Formula	Symmetry	Functional	Near-Fermi-level density of states (DOS, window half-width ≈ 0.2 eV) [states/eV per atom]
hexagonal SbNbAs2F2	P-6m2	PBE+D3(BJ)	0.296